{"compound": "cassiterite (stannic oxide)", "system": "Rh_Sn, charge +1, spin 1, about D2h symmetry, nucleus: Rh with 6 O at 1.94 to 1.96 Å, part of the defect and with the most spin", "method": "HSE", "remark": "transition-metal guests' couplings missed their lab check; the orbital term is left out, and may be large", "principal ¹⁰³Rh hyperfine value (smallest in size) [MHz]": 17.0, "principal ¹⁰³Rh hyperfine value (middle in size) [MHz]": 49.4, "principal ¹⁰³Rh hyperfine value (largest in size) [MHz]": 49.7, "core-polarization part of the isotropic ¹⁰³Rh hyperfine coupling [MHz]": 12.9}